Calculated properties

gas-phase dissociation InMe(SiMe3) → InMe + SiMe3 / r²SCAN-D4//ωB97X-D3(BJ) (remark: not checked against measurements) / bond dissociation energy (BDE) at 0 K 1.09 eV
slab model of the orthorhombic Pca21 ZrO₂ (110) surface (free-standing, 8 cation layers), polar along c, each face carrying 3 NH in place of 3 O per 37 Å² / r²SCAN+rVV10 (remark: not checked against measurements; sensitive to the arrangement of H) / ECN of cation layer 1 from the higher-vacuum-level face 5.2 / ECN of cation layer 2 from the higher-vacuum-level face 5.9 / ECN of cation layer 3 from the higher-vacuum-level face 6.8 / ECN of cation layer 4 from the higher-vacuum-level face 6.6 / ECN of cation layer 5 from the higher-vacuum-level face 6.5 / ECN of cation layer 6 from the higher-vacuum-level face 6.8
H-transfer step from adsorbed CH₃C(CH₃)C(CH₃)CH₃ to the Ru(101̄1) surface, CH₃C(CH₃)C(CH₃)CH₃* → CH₃C(CH₂)C(CH₃)CH₃* + H* / rev-vdW-DF2 / d_TS(C-H), breaking bond 1.40 Å / rigid-slab imaginary frequency at the first-order saddle point, given as a positive number 554 cm⁻¹ / q_ads(TS), net Bader charge -0.28 e / zero-point energy correction to the forward activation energy -0.12 eV
amorphous indium gallium oxide (In:Ga = 1:1 in atomic ratio) with interstitial oxygen, charge 0, as a peroxide ion, with O bonded to Ga at 1.93 Å, and O bonded to Ga at 1.87 Å, Ga at 1.91 Å / r2SCAN (remark: a learned potential made the glass) / bond length d(O-O) 1.478 Å / highest local vibrational mode frequency of the defect (harmonic, frozen host) 886 cm⁻¹ / mean Bader atomic charge Q_B of the specified O atoms -0.71 e
CH₂CH(a) → CH₂C(a) + H(a) on the Al-terminated (110) face of Al₃Ta / optB88-vdW//rev-vdW-DF2 (remark: not checked against measurements) / reaction energy with each species adsorbed separately 0.37 eV
Si₀.₅Ge₀.₅(100)(2×1) surface with one hydrogen atom bonded to each end of every dimer, C atom (in C9H24HfN3; bonded to 3 H and C; one of 3 alike) of the adsorbed product of the step Si-H* + Hf(NEtMe)4 → Si-Hf(NEtMe)3* + HNEtMe, adsorption density 0.82 nm⁻² / r²SCAN on r²SCAN+rVV10 geometries (remark: one random arrangement of the alloy; the product may have lower forms) / ground-state QTAIM charge of C 0.00 e / Bader atomic charge q(C) in the core-hole final state, hole charge counted -1.09 e / number of electrons gained by the adsorbate on core-hole formation from Bader analysis, which overestimates the charge transfer 0.13 / range of initial-state C 1s core-level shifts among like atoms (max − min) 0.13 eV
perovskite-type SrTiO₃ in which lanthanum replaces 1 of the strontium atoms and aluminum replaces 1 of the titanium atoms in 4 formula units, lowest-energy arrangement considered, (111) film with in-plane lattice parameters fixed to those of SrRuO₃, SG P1 / PBEsol (remark: not checked against measurements; for one orientation of the dopants) / frequency of the lowest optical mode at Γ in the 20-atom cell without LO-TO splitting 56 cm⁻¹ / max. optical phonon freq. at Γ (20-atom cell, no NAC) 796 cm⁻¹
the gas-phase dissociative electron attachment e⁻ + SiMe3(OH) → SiMe2(OH)⁻ + CH3 / PBE0-D3(BJ)//ωB97X-D3(BJ) (remark: not checked against measurements) / 0 K thermochemical limit for the reaction 3.04 eV
a-InGaZnO (In:Ga:Zn = 4:1:1), O atom (bonded to 2 In, 1 Ga and 1 Zn; 2.59 Å from the defect) at interstitial H (charge +1; as a hydroxyl; nearest metals Zn at 2.2 Å, Zn at 2.3 Å, In at 2.7 Å, In at 2.7 Å and In at 2.8 Å) / r2SCAN (remark: such values missed their lab check; a learned potential made the glass; includes a lasting rearrangement of the glass) / nuclear quadrupole coupling constant C_Q of ¹⁷O 2.32 MHz / quadrupole asymmetry parameter η 0.57
an isolated pair of neutral K and Tc atoms, lowest electronic state found, relative to the separate atoms / scalar-relativistic CCSD(T) (remark: not checked against measurements) / interatomic potential at 0.3 Å 5768.9 eV / interatomic potential at 0.35 Å 3992.1 eV / interatomic potential at 0.4 Å 2764.0 eV / interatomic potential at 0.45 Å 1980.2 eV / interatomic potential at 0.5 Å 1461.1 eV / interatomic potential at 0.6 Å 844.7 eV
4H-SiC in P6₃mc, no. 186, C-site O paired with a Si vacancy defect, hexagonal C site plus cubic (k) Si site, M(q = 0) = 2 μ_B, M(q = -1) = 1 μ_B / HSE06 (remark: from an extrapolated curve; such barriers missed their lab check, and real ones can be far lower) / classical barrier for electron capture at charge state 0 (configuration-coordinate diagram) 0.65 eV
a-InGaZnO₄, O atom (neighbours Zn at 1.94 Å (which has 5 O), Zn at 1.95 Å (4 O), In at 2.08 Å (4 O); 3.11 Å from the defect) at an O vacancy holding one H (charge 0; as H on metal; the missing O was bonded to 1 In, 1 Ga and 1 Zn; nearest metals Ga at 1.8 Å, In at 2.0 Å, Zn at 2.5 Å, Zn at 2.8 Å and Ga at 3.6 Å) / r2SCAN (remark: a learned potential made the glass; it may ionize in a larger cell; this form is never the stable one in HSE06) / site-projected s spin magnetisation (PAW sphere) 0.007 electrons / p-projected spin density integrated over the atomic PAW sphere 0.088 electrons
amorphous ternary oxide containing indium and zinc in a mole ratio of 1 to 5, O atom (neighbours Zn at 1.93 Å (which has 4 O), Zn at 2.01 Å (4 O), Zn at 2.10 Å (4 O), In at 2.19 Å (4 O); 3.07 Å from the defect) at an O vacancy (charge +1; the missing O was bonded to 3 In; nearest metals In at 1.9 Å, In at 2.2 Å, In at 2.9 Å, Zn at 3.1 Å and Zn at 3.2 Å) / HSE06 on r²SCAN geometries (remark: not checked against measurements; a learned potential made the glass; it may ionize in a larger cell; this form is never the stable one in HSE06) / ¹⁷O isotropic hfcc -97.0 MHz / smallest-magnitude principal value of the ¹⁷O hyperfine tensor -79.0 MHz / ¹⁷O hyperfine principal value (intermediate in magnitude) -80.0 MHz / largest-magnitude principal value of the ¹⁷O hyperfine tensor -131 MHz
[TeO(HO₂)₂(OH)₃]⁻ in aqueous solution, octahedral, singlet, ligand bound by 2 O, protonated at O ×2; ligand, in any protonation state: peroxide / ωB97M-V/SMD//B3LYP-D4 with no outer waters / Te–O(ligand) WBI 0.48 / Wiberg bond index between tellurium and the oxo oxygen 0.89 / minimum Te–OH Wiberg bond order 0.58 / maximum tellurium–hydroxide bond order (Wiberg) 0.60
gas-phase dissociative electron attachment e⁻ + GeMe3(SiH3) → GeMe2(SiH3)⁻ + CH3 / ωB97M-V//ωB97X-D3(BJ) (remark: not checked against measurements) / 0 K thermochemical limit for the reaction 1.64 eV
gas-phase reaction Al(CH3CH(CH3)O)(CH3)2 + cyclo[OSiH2OSiH2OSiH2OSiH2] → Al(OSiH2OSiH2OSiH2OSiH2CH3)(CH3CH(CH3)O)(CH3), second reactant: a molecular model of a siloxane ring of four Si; surface modeled: silica / transition-state theory with Eckart tunneling on PBE0-D3(BJ)//ωB97X-D3(BJ) (remark: not checked against measurements) / log₁₀ of the rate coefficient in cm³ molecule⁻¹ s⁻¹ at 100 °C in the high-pressure limit -21.2 / log₁₀ of the rate coefficient in cm³ molecule⁻¹ s⁻¹ at 200 °C in the high-pressure limit -20.5 / log₁₀ of the rate coefficient in cm³ molecule⁻¹ s⁻¹ at 300 °C in the high-pressure limit -19.9 / log₁₀ of the rate coefficient in cm³ molecule⁻¹ s⁻¹ at 400 °C in the high-pressure limit -19.5